Formula, Method, Remark, Calculated E_gap (excl. tail states) [eV]
melt-quenched amorphous Ge18S62Si20, hybrid DFT (HSE06), a learned potential made the glass, 3.17
amorphous Ge25As9Se66, r2SCAN+D3, a learned potential made the glass, 1.74
melt-quenched amorphous As29S25.6Se45.4, r2SCAN+D3, a learned potential made the glass, 1.73
amorphous As40S60, r2SCAN+D3, a learned potential made the glass, 2.05
amorphous Ge18Te45.9S36.1, hybrid DFT (HSE06), a learned potential made the glass, 1.73
amorphous As24Sb13Ge11.5Te51.5, hybrid DFT (HSE06), a learned potential made the glass, 1.29
melt-quenched amorphous Ge0.25Te0.75, hybrid DFT (HSE06), a learned potential made the glass, 1.30
melt-quenched amorphous As40Ga10Se32.5Te17.5, hybrid DFT (HSE06), a learned potential made the glass, 1.72